formula  symmetry  functional  energy of formation [eV per atom]  observed
Ga22O5Se23  #8  r2SCAN  -0.9  -
TlAgS  #61  r2SCAN  -0.3  TlAgS (phase not stated): formation enthalpy -73.3 kJ/mol (298 K, EMF)